At the RPA@r2SCAN level, Li3PSO3 (Cm) (remark: doubtful: it includes the strain energy of another functional's geometry) shows a ΔHf of -2.17 eV per atom.
At the HSE06 level, tetragonal FeLaCN (P4/nmm) (remark: doubtful: it includes the strain energy of another functional's geometry) shows a ΔHf of -0.20 eV per atom.
At the HSE06 level, monoclinic AlZnLa (C2/m) (remark: doubtful: it includes the strain energy of another functional's geometry) shows a ΔHf of -0.50 eV per atom.
According to LDA, rhombohedral ZnSe (R3m) (remark: doubtful: it includes the strain energy of another functional's geometry) has a ΔHf of -0.64 eV per atom. Experimentally, ZnSe (F-43m) has a formation enthalpy of -163 kJ/mol (298 K).
According to mBEEF, tetragonal Al2BP2As (I-4m2) (remark: doubtful: it includes the strain energy of another functional's geometry) has a ΔHf of -0.36 eV per atom.
At the BEEF-vdW level, rhombohedral Bi2CuKCs4 (R-3m) shows a ΔHf of -0.30 eV per atom.
According to rVV10, a sheet of Hf2S3Te (Pm) (1 layer) has a ΔHf of -1.36 eV per atom.
At the TM level, cubic AgPdZrMg (F-43m) (remark: doubtful: it includes the strain energy of another functional's geometry) shows a ΔHf of -0.34 eV per atom.
According to N12, L12 PtFe3 (remark: doubtful: it includes the strain energy of another functional's geometry) has a ΔHf of 0.00 eV per atom.
At the r2SCAN+rVV10 level, orthorhombic Sn2Pb2SeS2Te (Amm2) shows a ΔHf of -0.54 eV per atom.
At the LDA level, Co4Pt4Ni (I4/mmm) (remark: doubtful: it includes the strain energy of another functional's geometry) shows a ΔHf of -0.03 eV per atom.
According to HSE06, rhombohedral In2CaAs2O7 (R32) has a ΔHf of -1.64 eV per atom.